DFT results

surface reaction CH<sub>2</sub>CH(CH<sub>2</sub>)O_ads → CH<sub>2</sub>CH(CH)O_ads + H_ads on single-crystal Mo(321) | harmonic transition-state theory on RPBE//rev-vdW-DF2 | log10 k<sub>f</sub>(200 °C) in s⁻¹ 1.7 | log10 k<sub>f</sub>(300 °C) in s⁻¹ 3.6 | log10 k<sub>f</sub>(400 °C) in s⁻¹ 5.0 | log10 k<sub>b</sub> (s⁻¹ per site, unit coverages) at 300 °C 3.9